Within PET-MAD-S 1.6+D3(BJ) (machine-learned potential), ZrCl₂Br₂ (P2/c) is found to have a formation energy of -2.00 eV/atom.

Ni₂Co₃ (11-20) (R-3m) (3.7 Å thick layer) was studied in PBEsol, where its work function equals 4.56 eV.

ScAsS₄ (P-1) was studied in r2SCAN+D3(BJ), where its mean electron effective mass equals 1.00 m_e.

Silicon replacing gallium in GaScN₂ (P3m1) (sublattice concentration 1/9) was studied in LDA (remark: doubtful: it includes the strain energy of another functional's geometry), where its substitution energy equals -0.24 eV.

In₂PdZr (0 0 1) (Cmcm) (10.4 Å thick layer) was studied in MS1, where its density of states within about 0.2 eV of the Fermi level equals 0.608 states/eV per atom.

AlCdCuTe₃ (0 1 0) (Cm) (6.5 Å thick layer) was studied in PET-OMat-S (machine-learned potential), where its surface energy equals 0.28 J/m2.

Within r2SCAN, BaTeSe (Imm2) is found to have a lattice constant a of 4.468 Å, a lattice constant b of 5.518 Å and a lattice constant c of 17.56 Å.

Within HSE06, Sc2InN3 (P2/m) is found to have a calculated widest gap near the Fermi level of 1.917 eV and a calculated gap between filled and empty levels of 1.917 eV.

Neutral interstitial hydrogen in L10 IrTa (Ta-rich case, periodic cell with 32 atoms) was studied in rVV10 (remark: doubtful: it includes the strain energy of another functional's geometry), where its formation energy equals 0.45 eV.

Nb3Mo3Si2 (R32) was studied in r2SCAN, where its calculated band gap equals 0.00 eV.

Within PBEsol, Ba₂Ge₂As₃P (C2) is found to have a volume of 27.1 Å³/atom.

Au₃Ba₄ (10-11) (R-3m) (9.4 Å thick layer) was studied in r2SCAN, where its surface energy equals 0.47 J/m2.

A (001) surface slab of CuPt₂ (approx. thickness 11 Å, Ni instead of the outermost Pt) was studied in r2SCAN+SOC, where its calculated band gap equals 0.00 eV.

Within r2SCAN, BiAu₂Pd₂ (1 0 0) (P4/mbm) (14.5 Å thick layer) is found to have a surface energy of 1.02 J/m2.

A neutral oxygen vacancy in FeLa₂MgO₆ (R-3) (cell size N_atoms = 40) was studied in r2SCAN, where its density of states within about 0.4 eV of the Fermi level equals 0.081 states/eV per atom, its spin polarisation near the Fermi level equals 76.15 %, its net spin moment of the cell equals 18 μB and its largest spin moment on one atom equals 3.998 μB.

NiHf₂AsP (10-10) (P6₃/mmc) (6.5 Å thick layer) was studied in LDA, where its density of states within about 0.2 eV of the Fermi level equals 0.338 states/eV per atom.

Within r2SCAN+rVV10, copper replacing boron in hexagonal Mg₃BN₃ (sublattice concentration 1/6) is found to have a net spin moment of the cell of 2 μB and a largest spin moment on one atom of 0.499 μB.

Within MS0, Al₅Mg₇Ba (Cm) is found to have a density of states within about 0.4 eV of the Fermi level of 0.387 states/eV per atom.

InZn₂Ba₄ (10-11) (R-3m) (14.6 Å thick layer) was studied in PBEsol, where its work function equals 2.36 eV.

A sheet of InGaSe2 (Pmma) (1 layer) was studied in LDA, where its ionization energy equals 5.77 eV.

MgCd2Hg2O5 (C2/m) was studied in PBEsol, where its calculated band gap equals 0.00 eV.

Within EAM (force field), Co4Ni5Cu (Cm) is found to have a bulk modulus of 167 GPa.

Within HSE06, Bi substituting for Sr (8-fold site) in Sr2GeO4 (P21/c) (1 in 8) is found to have a substitution energy of 6.33 eV.

A substitutional silicon atom (12-fold site) in β-W (sublattice concentration 1/32) was studied in vdW-DF3-opt2, where its density of states within about 0.4 eV of the Fermi level equals 0.502 states/eV per atom.

Iron replacing cobalt (site 3 of 3) in Co₆Ru (R-3m) (doped with 4.17% iron) was studied in PBEsol, where its lattice constant a equals 2.508 Å, its lattice constant c equals 42.27 Å, its mean distance from the doped site to its 12 nearest neighbours equals 2.490 Å and its change in volume per atom equals 0.259 %.

Within PBEsol, In3GaAs2Sb2 (Fmm2) is found to have a calculated band gap of 0.00 eV.

Within WC, a neutral lutetium vacancy in ZrScLuO₅ (Cmc2₁) (cell size N_atoms = 32) is found to have a net spin moment of the cell of 3 μB and a largest spin moment on one atom of 0.708 μB.

The (11-20) surface of Ag3Cu2Al3 (R3m) (5.7 Å film) was studied in PBEsol, where its work function equals 4.25 eV.

Within PBEsol, nickel replacing cobalt in inverse Heusler CoFe₂Si (sublattice concentration 1/8) is found to have a substitution energy of 0.28 eV.

Tellurium replacing sulfur (site 1 of 3) in Sn₃HfS₄Se₄ (P1) (sublattice concentration 1/12) was studied in HSE06+D3(BJ), where its substitution energy equals 1.12 eV.

Within WC, nitrogen replacing arsenic in SC16 GaAs (sublattice concentration 1/16) is found to have a calculated gap between filled and empty levels of 0.000 eV.

Within r2SCAN+D3(BJ)+SOC, neutral interstitial boron in InAuMg₂ (P4/mmm) (cell size N_atoms = 32) is found to have a density of states within about 0.4 eV of the Fermi level of 0.318 states/eV per atom.